Computed values

| formula | symmetry | system | experiment | method | calculated smallest valence-to-conduction band gap at the same k-point [eV] |
|---|---|---|---|---|---|
| orthorhombic K2TeS2 | Cmc2_1 | on the lattice of Rb2TeS2 | - | MS2 | 1.500 |
| BeS | P42/mnm | +1% uniaxial strain along [001], other dimensions held | - | HSE06 | 5.016 |
| cubic BaRaCaSeO6 | F-43m | on the lattice of BaRaCaTeO6 | - | HSE06 | 3.527 |
| hexagonal YSH | P-6m2 | -0.8% biaxial strain in the (11-20) plane | - | DD-r²SCANH | 3.255 |
| Ga2O3 | Pbcn | +1% biaxial strain in the (100) plane | unstrained Ga2O3 (β, C2/m): smallest direct gap = 4.9 eV (ARPES) | LDA | 2.558 |
| tetragonal Be2SnGeP4 | I-4 | on the lattice of Be2SnSiP4 | - | HSE06 | 1.803 |
| Ga2AlPAs2 | I-4m2 | - | - | HSE06 | 2.238 |
| tetragonal Ti2N2O | I4/mmm | on the lattice of Zr2N2O | - | PBEsol+U | 1.613 |
| orthorhombic zinc indate (ZnIn2O4) | Imma | - | - | HSE06 | 2.102 |
| monoclinic mercuric molybdate (HgMoO4) | C2/c | - | - | r²SCAN+SOC | 2.814 |
| hexagonal CsAgTe | P-6m2 | - | - | LDA | 0.587 |
| orthorhombic KNa2MgH5 | Immm | - | - | HSE06 | 4.479 |